DFT results

crystal; space group; theory; E_form [eV/atom]
Fe₃Al₅; P4/mmm; r2SCAN meta-GGA; -0.21